Computed values

When Fe on Cu's site in Cu2HgSiS4 (Pmn21) is calculated with r2SCAN, against HSE06's band edges, the defect's donor level, below the conduction-band bottom is 0.36 eV, the defect's deepest level, from the nearer band edge is 0.36 eV, the peak of the defect's emission is 1.12 eV and the defect's classical barrier to capture is 1.96 eV.
When a Cr-for-Te substitution (Cr_Te) in Te2SeO7 (Pmn2_1) is calculated with r2SCAN+rVV10, against HSE06's band edges, the defect's donor level, below the conduction-band bottom is 3.45 eV, the defect's acceptor level, above the valence-band top is 1.38 eV, the defect's deepest level, from the nearer band edge is 2.17 eV, the peak of the defect's emission is 0.00 eV and the defect's classical barrier to capture is 0.01 eV.
When Pd in an interstitial position (Pd_i) in MgZnS2 (P-4m2) is calculated with r2SCAN, against HSE06's band edges, the defect's donor level, below the conduction-band bottom is 2.84 eV and the defect's deepest level, from the nearer band edge is 0.96 eV.
We ran r2SCAN, against HSE06's band edges on Se in an interstitial position (Se_i) in Ba3Sc4O9 (R-3m) and found that its defect's donor level, below the conduction-band bottom is 3.36 eV, its defect's acceptor level, above the valence-band top is 2.78 eV and its defect's deepest level, from the nearer band edge is 2.18 eV.